Relaxed structures from a DFT study of interstitial Na at the threading mixed (a+c) dislocation in GaN (P63mc)

They can include metastable forms and reference structures, such as a clean host or a free molecule. Learned potentials proposed many of the starting structures, and made any amorphous part.

The defect in the dipole's cell (Ga336N336Na, charge -1), relaxed in r2SCAN:
673
Lattice="19.2073 -19.3712 2.4399 18.9034 19.3712 -3.2153 0 0 10.3674" pbc="T T T"
N 21.729 9.218 -1.765
N 17.019 11.969 -1.803
N 23.365 11.996 -1.775
N 20.212 11.979 -1.719
N 15.678 14.795 -1.624
N 18.826 14.761 -1.579
N 21.977 14.762 -1.597
Ga 28.048 7.451 -1.524
Ga 13.715 10.121 -1.508
Ga 15.311 7.276 -1.361
Ga 26.464 10.164 -1.373
N 20.67 17.54 -1.38
N 17.504 17.566 -1.358
Ga 26.619 4.72 -1.16
Ga 24.92 7.427 -1.213
Ga 16.925 10.099 -1.232
Ga 23.318 10.159 -1.17
Ga 15.408 12.908 -1.215
Ga 24.962 12.918 -1.171
Ga 18.558 7.345 -1.128
Ga 21.763 7.392 -1.086
Ga 20.138 10.129 -1.122
Ga 18.622 12.891 -1.067
Ga 21.809 12.907 -1.056
Ga 23.497 4.662 -0.963
Ga 20.328 4.617 -0.925
Ga 17.261 15.688 -0.878
Ga 20.427 15.675 -0.88
Ga 28.587 2.08 -0.848
Ga 22.274 1.878 -0.669
Ga 25.417 1.947 -0.746
Ga 19.12 18.456 -0.655
Ga 35.373 0.999 -0.582
Ga 32.21 1.245 -0.607
Ga 19.121 1.831 -0.644
N 32.569 4.781 -0.386
N 7.088 4.642 -0.273
Ga 12.848 0.543 -0.129
Ga 34.17 3.784 -0.114
N 10.363 4.577 -0.103
N 8.864 7.388 -0.064
Ga 9.89 0.847 0.039
Na 29.635 -3.45 0.117
Ga 3.591 0.928 0.079
Ga 6.748 0.919 0.056
N 10.526 10.177 0.091
N 29.55 4.8 0.24
N 12.127 7.314 0.234
Ga 16.779 -3.795 0.301
Ga 5.454 3.702 0.275
Ga 8.663 3.67 0.341
N 31.766 -4.532 0.399
N 13.736 4.402 0.422
N 27.984 7.475 0.416
Ga 7.212 6.473 0.454
N 13.744 10.148 0.464
Ga 11.934 3.579 0.568
Ga 10.431 6.416 0.648
N 15.339 7.274 0.611
N 26.416 10.188 0.571
N 12.206 -4.771 0.723
Ga 31.182 4.072 0.695
N 24.896 7.423 0.732
N 16.935 10.118 0.733
Ga 15.399 -6.586 0.823
Ga 31.38 -6.365 0.82
N 26.592 4.692 0.782
N 18.571 7.332 0.834
N 20.13 10.137 0.834
N 23.291 10.171 0.78
N 15.399 12.95 0.752
N 24.912 12.951 0.778
N 10.652 -7.435 0.881
N 17.119 4.506 0.924
Ga 29.608 6.602 0.865
N 21.762 7.382 0.867
Ga 12.085 9.199 0.884
N 18.598 12.915 0.892
N 21.773 12.932 0.897
N 20.35 4.589 1.034
N 23.509 4.634 0.987
Ga 13.679 6.29 1.035
N 33.542 -1.695 1.11
N 28.641 1.993 1.106
Ga 28.027 9.274 1.052
Ga 13.711 12.029 1.126
N 17.169 15.722 1.075
N 20.362 15.71 1.074
N 7.567 -7.385 1.24
Ga 13.847 -4.057 1.18
N 25.461 1.888 1.211
Ga 15.292 9.163 1.222
Ga 12.284 -6.582 1.331
N 9.24 -4.665 1.272
N 30.308 -0.615 1.344
N 32.235 1.294 1.332
N 15.993 1.649 1.34
N 19.144 1.789 1.314
N 22.302 1.846 1.287
Ga 26.507 6.532 1.292
Ga 24.891 9.25 1.339
N 19.064 18.495 1.298
Ga 33.245 -3.623 1.361
N 35.373 1.022 1.375
Ga 28.192 3.825 1.368
Ga 16.958 6.398 1.413
Ga 18.526 9.197 1.43
Ga 16.958 11.975 1.417
Ga 10.702 -9.239 1.493
N 6.19 -4.606 1.513
N 27.347 -0.861 1.5
Ga 20.193 6.453 1.548
Ga 23.373 6.486 1.506
Ga 21.731 9.227 1.466
Ga 20.183 11.976 1.507
Ga 23.361 11.993 1.459
Ga 15.455 14.797 1.511
N 11.205 -1.983 1.564
N 21.045 -0.953 1.623
N 24.2 -0.912 1.564
Ga 15.577 3.523 1.57
Ga 25.125 3.743 1.642
Ga 18.746 14.742 1.633
Ga 21.938 14.748 1.632
N 8.074 -1.846 1.695
N 14.752 -1.361 1.694
N 17.878 -1.047 1.702
Ga 18.796 3.658 1.73
Ga 21.985 3.706 1.743
Ga 9.179 -6.503 1.783
N 4.923 -1.827 1.787
Ga 35.175 -0.863 1.823
N 12.826 0.574 1.8
N 34.144 3.856 1.819
Ga 20.628 17.519 1.844
Ga 10.842 -3.821 1.852
N 22.99 -3.701 1.89
N 26.197 -3.677 1.872
Ga 32.113 -0.64 1.889
Ga 27.124 1.025 1.903
Ga 17.448 17.537 1.86
N 19.845 -3.742 1.989
N 3.612 0.948 2.034
N 6.77 0.945 2.01
N 9.902 0.887 1.99
Ga 20.782 0.919 2.045
Ga 23.941 0.958 1.99
Ga 30.336 1.399 1.965
N 23.079 -14.722 2.133
N 24.805 -6.463 2.116
Ga 7.79 -3.704 2.147
Ga 17.65 0.839 2.085
Ga 33.841 2 2.138
N 19.913 -14.714 2.204
N 24.829 -11.973 2.247
N 23.265 -9.226 2.239
N 21.611 -6.485 2.156
N 28.052 -6.464 2.222
N 16.756 -3.877 2.237
Ga 14.647 0.584 2.241
N 5.477 3.722 2.233
N 21.633 -11.978 2.267
N 20.09 -9.246 2.345
N 26.481 -9.217 2.294
Ga 4.67 -3.686 2.284
Ga 22.683 -1.832 2.328
Ga 25.847 -1.797 2.269
Ga 29.023 -1.698 2.259
N 8.692 3.703 2.303
N 16.79 -14.656 2.393
N 18.477 -11.968 2.43
N 18.466 -6.536 2.353
Ga 19.53 -1.877 2.409
Ga 12.877 -1.395 2.402
Ga 9.716 -0.997 2.392
N 7.231 6.485 2.415
Ga 16.378 -2.032 2.518
Ga 3.377 -0.916 2.524
Ga 6.541 -0.924 2.47
N 11.965 3.602 2.525
N 31.076 3.784 2.509
Ga 19.637 -18.44 2.565
N 16.937 -9.256 2.61
Ga 21.466 -4.618 2.649
Ga 24.632 -4.58 2.593
Ga 27.837 -4.583 2.644
N 29.547 -3.622 2.619
N 10.467 6.431 2.615
Ga 21.488 -15.676 2.741
N 15.338 -11.936 2.748
Ga 11.566 1.707 2.719
Ga 8.394 1.825 2.737
Ga 5.226 1.857 2.731
Ga 23.232 -7.365 2.808
Ga 26.432 -7.338 2.848
N 15.338 -6.558 2.762
N 31.362 -6.384 2.77
Ga 18.374 -4.681 2.835
Ga 2.061 1.852 2.762
N 29.549 6.551 2.802
Ga 18.35 -15.665 2.857
Ga 20.068 -12.913 2.944
Ga 23.226 -12.903 2.854
Ga 21.698 -10.148 2.925
Ga 24.871 -10.125 2.895
Ga 20.085 -7.407 2.929
Ga 32.678 4.692 2.858
N 12.12 9.193 2.859
Ga 28.081 -10.118 3.025
N 13.79 -9.239 3.004
N 13.725 -3.773 2.997
Ga 7.105 4.619 2.95
N 13.739 6.299 3.013
N 27.978 9.25 2.992
Ga 18.554 -10.161 3.11
Ga 29.669 -7.305 3.123
Ga 10.364 4.538 3.11
N 13.738 12.059 3.102
Ga 16.942 -12.884 3.179
N 12.207 -11.894 3.189
Ga 16.968 -7.439 3.223
N 26.451 6.5 3.235
Ga 8.847 7.378 3.156
N 15.325 9.169 3.192
N 12.219 -6.524 3.27
Ga 15.314 -4.72 3.318
Ga 31.245 -4.464 3.318
N 33.1 -3.585 3.338
N 28.096 3.759 3.303
N 24.863 9.239 3.285
Ga 10.468 10.176 3.315
Ga 15.417 -10.144 3.441
N 10.643 -9.204 3.434
N 16.983 6.383 3.377
Ga 12.082 7.302 3.444
N 18.54 9.199 3.39
N 21.724 9.221 3.418
N 16.979 12.001 3.385
N 23.36 11.997 3.408
N 15.532 3.526 3.515
Ga 29.699 4.751 3.477
N 20.182 6.435 3.503
N 23.337 6.464 3.455
N 20.199 11.985 3.464
N 15.551 14.859 3.506
Ga 13.832 -12.805 3.587
N 25.05 3.715 3.585
N 18.801 14.763 3.59
N 21.967 14.762 3.583
Ga 13.843 -7.445 3.664
N 9.115 -6.46 3.725
N 18.755 3.63 3.688
N 21.93 3.671 3.696
Ga 13.761 4.423 3.653
Ga 28.047 7.452 3.659
Ga 13.689 10.155 3.665
N 10.742 -3.735 3.786
N 35.111 -0.833 3.772
N 32.069 -0.606 3.833
Ga 15.303 7.29 3.82
Ga 26.462 10.165 3.81
N 20.664 17.542 3.8
N 17.493 17.583 3.822
Ga 12.271 -10.109 3.862
N 23.86 0.919 3.944
N 27.021 1.049 3.854
N 30.281 1.36 3.903
Ga 16.91 10.118 3.948
Ga 12.356 -4.725 3.97
N 17.597 0.797 4.034
N 20.717 0.873 3.997
Ga 26.615 4.724 4.021
Ga 24.918 7.429 3.97
Ga 23.315 10.16 4.013
Ga 24.96 12.918 4.013
Ga 15.365 12.954 3.965
Ga 10.718 -7.416 4.126
N 7.717 -3.653 4.092
N 33.842 2.078 4.086
Ga 17.077 4.559 4.136
Ga 18.552 7.353 4.054
Ga 21.76 7.394 4.097
Ga 20.132 10.133 4.06
Ga 18.609 12.895 4.118
Ga 21.804 12.907 4.127
N 4.607 -3.645 4.233
N 25.731 -1.833 4.222
N 28.812 -1.561 4.172
N 14.606 0.555 4.173
Ga 23.494 4.664 4.218
N 22.595 -1.883 4.279
Ga 33.445 -1.78 4.281
N 12.819 -1.32 4.336
Ga 28.573 2.093 4.329
Ga 20.324 4.62 4.258
Ga 17.27 15.706 4.281
Ga 20.422 15.677 4.298
N 19.461 -1.934 4.362
N 6.479 -0.877 4.425
N 9.654 -0.944 4.351
Ga 25.405 1.954 4.427
N 19.65 -18.418 4.521
Ga 7.591 -7.386 4.481
Ga 9.268 -4.69 4.517
N 24.508 -4.631 4.545
N 16.367 -2.113 4.467
N 3.32 -0.876 4.477
Ga 19.116 1.833 4.539
Ga 22.266 1.88 4.514
Ga 19.126 18.463 4.529
N 21.375 -4.67 4.598
N 27.589 -4.646 4.581
Ga 30.268 -0.49 4.634
Ga 35.339 0.969 4.585
Ga 32.196 1.24 4.559
Ga 15.971 1.725 4.562
N 21.502 -15.659 4.695
Ga 6.176 -4.62 4.75
Ga 27.2 -0.706 4.726
N 11.5 1.792 4.676
N 2.011 1.891 4.715
N 5.181 1.897 4.685
N 8.353 1.873 4.693
N 18.351 -15.643 4.805
N 23.232 -12.893 4.808
N 23.192 -7.395 4.763
N 26.41 -7.372 4.814
N 18.279 -4.744 4.778
Ga 29.06 -3.443 4.807
Ga 11.152 -2.07 4.798
Ga 24.145 -0.872 4.79
N 32.579 4.79 4.796
N 20.057 -12.903 4.894
N 21.675 -10.154 4.876
N 24.868 -10.132 4.853
N 20.027 -7.434 4.876
Ga 8.04 -1.878 4.923
Ga 14.722 -1.279 4.931
Ga 17.855 -0.986 4.924
Ga 21.011 -0.914 4.851
N 7.088 4.648 4.912
N 28.097 -10.133 4.992
Ga 4.889 -1.848 5.015
N 16.912 -12.866 5.12
N 18.514 -10.166 5.055
N 29.671 -7.35 5.098
Ga 22.929 -3.67 5.118
Ga 26.047 -3.625 5.118
Ga 12.846 0.544 5.055
Ga 34.167 3.775 5.069
N 10.362 4.582 5.081
N 8.869 7.405 5.124
N 16.893 -7.473 5.165
N 30.864 -4.572 5.207
Ga 19.821 -3.704 5.223
Ga 9.887 0.848 5.223
Ga 6.744 0.919 5.239
Ga 18.106 -17.505 5.276
Ga 24.777 -6.427 5.342
N 15.187 -4.814 5.255
Ga 3.583 0.926 5.262
N 10.542 10.223 5.29
Ga 19.959 -14.753 5.439
Ga 23.112 -14.747 5.363
N 15.361 -10.159 5.381
Ga 21.607 -6.459 5.388
N 29.55 4.816 5.415
N 12.128 7.324 5.419
N 13.772 -12.835 5.525
Ga 21.662 -11.988 5.5
Ga 24.837 -11.976 5.474
Ga 23.27 -9.213 5.469
Ga 26.463 -9.195 5.518
Ga 27.982 -6.374 5.478
Ga 16.774 -3.795 5.485
Ga 5.453 3.704 5.46
Ga 8.662 3.673 5.525
Ga 16.858 -14.713 5.632
Ga 20.117 -9.238 5.582
N 13.766 -7.48 5.604
Ga 18.487 -6.508 5.594
N 13.732 4.405 5.605
Ga 7.216 6.481 5.64
N 27.984 7.481 5.599
N 13.761 10.152 5.636
Ga 18.528 -11.988 5.67
N 12.209 -10.134 5.8
Ga 11.932 3.581 5.752
Ga 10.432 6.423 5.833
N 15.34 7.273 5.792
N 26.417 10.189 5.754
Ga 16.987 -9.266 5.852
Ga 31.242 -6.373 5.897
N 12.204 -4.77 5.907
Ga 31.186 4.101 5.866
N 24.893 7.428 5.915
N 16.943 10.112 5.913
N 15.449 12.973 5.936
Ga 15.407 -11.97 5.989
Ga 15.397 -6.586 6.007
N 26.585 4.708 5.962
Ga 29.61 6.613 6.049
N 18.571 7.33 6.016
N 21.759 7.384 6.05
N 20.134 10.134 6.016
N 23.293 10.171 5.963
N 24.917 12.951 5.961
N 10.651 -7.435 6.064
N 17.117 4.506 6.106
Ga 12.093 9.212 6.069
N 18.624 12.916 6.077
N 21.784 12.931 6.08
Ga 13.849 -9.27 6.248
N 20.345 4.59 6.217
N 23.498 4.646 6.167
Ga 13.679 6.292 6.219
Ga 28.028 9.278 6.236
N 17.325 15.741 6.233
N 33.538 -1.598 6.261
N 28.631 2.03 6.283
Ga 13.77 12.004 6.328
N 20.418 15.715 6.251
Ga 12.278 -11.932 6.43
N 7.565 -7.384 6.423
Ga 13.845 -4.056 6.365
N 25.428 1.931 6.382
Ga 15.303 9.155 6.406
Ga 12.283 -6.582 6.514
N 9.238 -4.665 6.455
N 30.299 -0.495 6.542
N 35.382 1.06 6.545
N 32.249 1.35 6.502
N 15.99 1.649 6.523
N 19.138 1.791 6.497
N 22.289 1.854 6.469
Ga 28.191 3.856 6.547
Ga 26.506 6.543 6.477
Ga 24.892 9.253 6.523
N 19.102 18.507 6.481
N 27.192 -0.714 6.645
Ga 16.959 6.396 6.596
Ga 18.532 9.191 6.614
Ga 21.733 9.226 6.65
Ga 16.991 11.958 6.599
Ga 23.369 11.991 6.643
Ga 10.701 -9.239 6.676
N 6.186 -4.605 6.696
N 11.204 -1.983 6.747
N 24.154 -0.891 6.741
Ga 20.192 6.453 6.731
Ga 23.37 6.493 6.69
Ga 20.2 11.968 6.692
Ga 33.487 -3.388 6.838
N 28.991 -3.299 6.81
N 21.027 -0.949 6.806
Ga 15.578 3.523 6.756
Ga 25.111 3.77 6.827
Ga 18.84 14.738 6.83
Ga 21.972 14.746 6.818
Ga 15.751 14.766 6.808
Ga 30.805 -3.691 6.89
N 8.072 -1.846 6.879
N 14.748 -1.362 6.877
N 17.87 -1.047 6.885
Ga 18.794 3.659 6.914
Ga 21.979 3.712 6.927
Ga 9.178 -6.503 6.966
Ga 10.841 -3.821 7.035
N 4.92 -1.827 6.969
Ga 35.203 -0.8 7.006
N 12.824 0.574 6.984
N 34.148 3.872 7.005
Ga 20.655 17.521 7.031
N 22.956 -3.696 7.072
N 26.09 -3.625 7.064
Ga 32.103 -0.56 7.091
Ga 27.08 1.124 7.11
Ga 17.503 17.548 7.051
N 18.056 -17.46 7.228
N 19.832 -3.742 7.172
N 3.612 0.949 7.216
N 6.769 0.945 7.193
N 9.901 0.887 7.174
Ga 20.774 0.922 7.229
Ga 23.926 0.975 7.173
Ga 30.361 1.512 7.173
N 23.078 -14.721 7.318
N 21.61 -6.485 7.341
N 24.806 -6.448 7.303
Ga 7.788 -3.704 7.33
Ga 28.844 -1.465 7.326
Ga 17.646 0.839 7.27
Ga 33.854 2.021 7.329
N 19.907 -14.72 7.388
N 24.833 -11.964 7.432
N 23.268 -9.223 7.423
N 28.081 -6.37 7.433
N 16.751 -3.878 7.421
Ga 14.646 0.584 7.424
N 5.479 3.725 7.417
N 21.633 -11.979 7.451
N 20.091 -9.248 7.529
N 26.493 -9.189 7.479
N 18.466 -6.537 7.537
Ga 4.667 -3.686 7.465
Ga 22.66 -1.826 7.515
Ga 25.793 -1.749 7.469
N 8.693 3.704 7.487
N 16.786 -14.662 7.575
N 18.477 -11.97 7.614
Ga 19.52 -1.877 7.594
Ga 12.875 -1.394 7.585
Ga 9.715 -0.997 7.576
N 7.238 6.493 7.599
Ga 19.621 -18.447 7.746
Ga 16.374 -2.032 7.702
Ga 3.377 -0.915 7.706
Ga 6.541 -0.923 7.653
N 11.964 3.602 7.708
N 31.064 3.78 7.677
N 16.939 -9.256 7.794
Ga 21.449 -4.618 7.837
Ga 24.592 -4.567 7.794
N 10.469 6.433 7.798
Ga 21.485 -15.678 7.925
N 15.342 -11.934 7.931
N 15.339 -6.559 7.945
N 31.459 -6.307 7.947
Ga 27.791 -4.432 7.853
Ga 11.565 1.707 7.902
Ga 8.393 1.826 7.92
Ga 2.064 1.855 7.945
Ga 5.227 1.859 7.914
Ga 18.342 -15.675 8.037
Ga 23.229 -12.9 8.038
Ga 23.237 -7.363 7.992
Ga 26.459 -7.297 8.037
Ga 18.367 -4.683 8.02
Ga 32.672 4.686 8.044
N 29.55 6.549 7.986
N 12.133 9.194 8.04
Ga 20.068 -12.916 8.128
Ga 21.7 -10.148 8.109
Ga 24.882 -10.111 8.079
Ga 20.085 -7.409 8.113
Ga 7.107 4.623 8.133
Ga 28.092 -10.091 8.214
N 13.792 -9.238 8.188
N 13.725 -3.774 8.182
N 13.741 6.296 8.197
N 27.979 9.249 8.176
Ga 18.555 -10.163 8.294
Ga 29.727 -7.228 8.328
Ga 10.364 4.54 8.293
Ga 8.856 7.392 8.337
N 13.814 11.986 8.296
Ga 16.942 -12.888 8.361
N 12.211 -11.89 8.372
Ga 16.968 -7.44 8.407
N 26.452 6.498 8.42
N 15.346 9.142 8.377
N 12.221 -6.524 8.453
Ga 15.312 -4.721 8.503
N 28.098 3.759 8.485
N 24.865 9.238 8.469
Ga 10.497 10.215 8.487
Ga 15.419 -10.143 8.625
N 10.645 -9.203 8.617
N 16.991 6.373 8.562
N 23.339 6.463 8.639
Ga 12.083 7.303 8.627
N 18.552 9.186 8.574
N 33.563 -3.459 8.72
N 15.534 3.524 8.7
Ga 29.697 4.749 8.669
N 20.187 6.43 8.687
Ga 13.838 -12.799 8.771
Ga 13.845 -7.445 8.848
N 25.052 3.716 8.773
Ga 13.762 4.421 8.837
N 9.118 -6.46 8.909
Ga 31.928 -4.513 8.91
N 18.759 3.626 8.873
N 21.934 3.67 8.88
Ga 12.273 -10.106 9.045
N 10.745 -3.735 8.969
N 35.195 -0.775 8.955
N 32.127 -0.595 9.019
N 23.869 0.922 9.129
N 27.031 1.055 9.062
N 30.324 1.395 9.115
Ga 12.357 -4.726 9.153
N 28.865 -1.524 9.199
N 17.6 0.796 9.219
N 20.723 0.873 9.182
Ga 10.72 -7.416 9.309
N 7.725 -3.653 9.275
N 33.858 2.086 9.28
Ga 17.081 4.554 9.322
N 4.628 -3.644 9.414
N 25.766 -1.814 9.421
N 14.608 0.554 9.357
N 19.47 -1.932 9.548
N 22.614 -1.877 9.468
Ga 33.57 -1.671 9.545
N 12.822 -1.321 9.52
N 9.658 -0.945 9.535
N 6.487 -0.876 9.608
N 19.651 -18.413 9.702
Ga 7.595 -7.386 9.665
Ga 9.273 -4.691 9.7
N 24.556 -4.611 9.746
N 16.371 -2.112 9.652
N 3.337 -0.872 9.66
Ga 15.974 1.723 9.747
N 21.395 -4.662 9.787
N 27.744 -4.586 9.767
Ga 30.283 -0.523 9.769
N 21.504 -15.656 9.877
N 23.204 -7.387 9.947
Ga 6.189 -4.621 9.934
Ga 27.307 -0.768 9.903
N 11.503 1.791 9.86
N 2.022 1.896 9.898
N 5.186 1.897 9.868
N 8.356 1.872 9.876
N 18.354 -15.632 9.986
N 23.235 -12.89 9.991
N 24.877 -10.126 10.035
N 26.432 -7.363 9.994
N 18.287 -4.742 9.964
Ga 11.155 -2.071 9.982
Ga 21.024 -0.915 10.035
Ga 24.176 -0.873 9.977
N 20.06 -12.898 10.077
N 21.681 -10.15 10.06
N 20.034 -7.431 10.06
Ga 8.046 -1.879 10.106
Ga 14.726 -1.279 10.116
Ga 17.861 -0.987 10.109
N 18.517 -10.162 10.238
N 28.119 -10.107 10.178
Ga 4.901 -1.848 10.199
N 16.914 -12.86 10.303
N 16.896 -7.472 10.349
N 29.76 -7.263 10.295
Ga 22.963 -3.666 10.303
Ga 26.177 -3.634 10.267
N 15.191 -4.814 10.439
Ga 19.832 -3.703 10.407
Ga 18.117 -17.488 10.46
Ga 23.114 -14.745 10.546
Ga 24.798 -6.418 10.52
Ga 19.963 -14.748 10.622
N 15.361 -10.16 10.566
Ga 21.616 -6.456 10.57
Ga 28.013 -6.326 10.608
N 13.769 -12.839 10.711
Ga 21.665 -11.984 10.684
Ga 24.841 -11.971 10.657
Ga 23.277 -9.208 10.651
Ga 26.473 -9.184 10.7
Ga 16.862 -14.704 10.817
Ga 20.12 -9.235 10.765
N 13.768 -7.48 10.787
Ga 18.491 -6.508 10.777
Ga 18.53 -11.984 10.853
N 12.21 -10.134 10.984
Ga 16.987 -9.266 11.035
Ga 15.405 -11.972 11.173
Ga 13.849 -9.269 11.432
Ga 12.277 -11.931 11.616
N 18.079 -17.441 12.413
